Calculated properties

When a surface Ti atom (bonded to 8 Si, and to C of the adsorbate; 0.1 Å below the adsorbate-free surface's top heavy atom; one of 2 alike) beside intact adsorbed CF on clean (001)-oriented C54 TiSi2 surface (adsorption density 0.64 nm⁻²) is calculated with RPBE ΔSCF on r2SCAN+rVV10 geometries (remark: its lab check passed, but had no case like this; the thin slab distorts; the surface is metastable, as it has a lower form; its calibration, in a metal, may not carry over; at best metastable, as a reacted form is lower), the Ti 2p3/2 binding energy (referenced to the Fermi level, calibrated to one measured line) is 453.79 eV.

We ran PBEsol ΔSCF on r2SCAN+rVV10 geometries on a Ti atom (in C8H19O3Ti; bonded to 3 O, and to 2 O of the surface) of the adsorbed product of the step O-Ti(OtBu)3* + H2O → O-Ti(OH)(OtBu)2* + tBuOH (earlier: Ti(OtBu)4 binds at O-H and loses OtBu as tBuOH) on hydroxylated anatase TiO2 (001) facet with 4.7 singly coordinated OH groups per nm² (adsorption density 0.78 nm⁻²) (remark: its lab check passed, but had no case like this; the real surface's full reconstruction is left out; its calibration, in a metal, may not carry over; the product may have lower forms; less sure for a transition metal in a compound) and found that its BE(Ti 2p3/2) relative to E_vac of the surface prior to adsorption (single-line experimental calibration) is 462.53 eV.